When TaNbCo6Al4 in I4/mmm (-1.5% biaxial strain in the (001) plane) is calculated with AM05, the density of states within about 0.4 eV of the Fermi level is 0.562 states/eV per atom.
When fluorite-type In2Pt is calculated with LDA (remark: doubtful), the density of states within about 0.4 eV of the Fermi level is 0.338 states/eV per atom.
When AlCoIrSc in #119 is calculated with HSE06, the density of states within about 0.4 eV of the Fermi level is 0.124 states/eV per atom.
We ran LDA on Si2CGe in #42 and found that its density of states within about 0.4 eV of the Fermi level is 0.085 states/eV per atom.
We ran HSE06 on AlLa in #11 and found that its density of states within about 0.4 eV of the Fermi level is 0.811 states/eV per atom and its highest zone-centre vibration of the computed cell is 319.2 cm⁻¹.
We ran rVV10 on TiSe3 in #11 and found that its density of states within about 0.4 eV of the Fermi level is 0.233 states/eV per atom, its shear modulus (Hill average) is 16.94 GPa, its Young's modulus (Hill average) is 43.62 GPa, its highest zone-centre vibration of the computed cell is 308.0 cm⁻¹ and its Poisson's ratio (Hill average) is 0.287.
When AgLiPd2Zr2 in #38 is calculated with HSE06, the density of states within about 0.4 eV of the Fermi level is 0.341 states/eV per atom.
We ran rev-vdW-DF2 on In9Zr2Hf in #69 and found that its density of states within about 0.4 eV of the Fermi level is 0.390 states/eV per atom.
When AlHgZn in #129 is calculated with r2SCAN (remark: doubtful), the density of states within about 0.4 eV of the Fermi level is 0.285 states/eV per atom.
When Lu3YSb2Te2 in #8 is calculated with r²SCAN+D3(BJ)-ATM, the density of states within about 0.4 eV of the Fermi level is 0.375 states/eV per atom and the energy of mixing from Y2SbTe and Lu2SbTe in the R-3m structure is 0.005 meV/atom.
When Al2TiSr3O9 in #164 (ε_biax = -1% in the (0001) plane) is calculated with r2SCAN, the density of states within about 0.4 eV of the Fermi level is 0.541 states/eV per atom, the energy relative to the unstrained cell is 2.522 meV/atom and the mean in-plane stress, positive in tension is -3.696 GPa.
We ran HSE06 on ordered In2.5Ga0.5S4 in #82 (P = 2 GPa) and found that its density of states within about 0.4 eV of the Fermi level is 0.207 states/eV per atom.
We ran AM05 on InLaCa2O in #123 and found that its density of states within about 0.4 eV of the Fermi level is 0.333 states/eV per atom.
We ran TM on Au2BaSi2 in #69 and found that its density of states within about 0.4 eV of the Fermi level is 0.369 states/eV per atom.
We ran PBEsol on CuS in #216 and found that its density of states within about 0.4 eV of the Fermi level is 0.739 states/eV per atom and its highest zone-centre vibration of the computed cell is 315.3 cm⁻¹.
We ran LDA on ordered TiSi0.25Ge0.75 in #8 and found that its density of states within about 0.4 eV of the Fermi level is 0.474 states/eV per atom and its energy of mixing from TiSi and TiGe in the Cmcm structure is 6.517 meV/atom.
We ran r²SCAN+D3(BJ) on NbS2 in #12 and found that its density of states within about 0.4 eV of the Fermi level is 0.512 states/eV per atom and its highest zone-centre vibration of the computed cell is 401.6 cm⁻¹.
When W10MoNb in #2 is calculated with HISS, the density of states within about 0.4 eV of the Fermi level is 0.278 states/eV per atom.
We ran LDA on SnTe2 in P-3m1 and found that its density of states within about 0.4 eV of the Fermi level is 0.518 states/eV per atom.
We ran N12 on PbSn2Pt3 in #155 and found that its density of states within about 0.4 eV of the Fermi level is 0.413 states/eV per atom.
When Zn2AuHf in #71 is calculated with PBEsol, the density of states within about 0.4 eV of the Fermi level is 0.476 states/eV per atom and the highest zone-centre vibration of the computed cell is 204.6 cm⁻¹.
When SnAg in #10 is calculated with PBEsol, the density of states within about 0.4 eV of the Fermi level is 0.346 states/eV per atom.
We ran r²SCAN+rVV10 on CuAuBa2As2 in #38 and found that its density of states within about 0.4 eV of the Fermi level is 0.144 states/eV per atom.
We ran SG4 on Sc2GeSe in #12 and found that its density of states within about 0.4 eV of the Fermi level is 0.296 states/eV per atom.